First-principles data

Q: What does r²SCAN+rVV10 give for the neutral Ni vacancy (14-fold site) in tetragonal Pt2Ni3Al5 (space group #123) (40-site supercell, all Δμ = 0 relative to the elemental phases) (remark: doubtful: it includes the strain energy of another functional's geometry)?
A: The E_form is 1.2 eV.

Task: estimate the r²SCAN+D3(BJ)-ATM result for a neutral Ga-on-As antisite (next to 4 Al) in Ga3AlP3As (space group Pmm2) (32-atom cell, from the pure elements).
Answer: E_form 3.2 eV

Q: What does MS2 give for the neutral S vacancy (site 3 of 5) in monoclinic Sn2Pt2S7Te (space group #8) (24-site supercell, all Δμ = 0 relative to the elemental phases) (remark: doubtful: it includes the strain energy of another functional's geometry)?
A: The E_form is 1.9 eV.

Q: What does SevenNet-0 (machine-learned potential) give for a neutral Au antisite on the Ga site in tetragonal SrMg2AuGa (space group #107) (25-site supercell, all Δμ = 0 relative to the elemental phases)?
A: The E_form is -0.8 eV.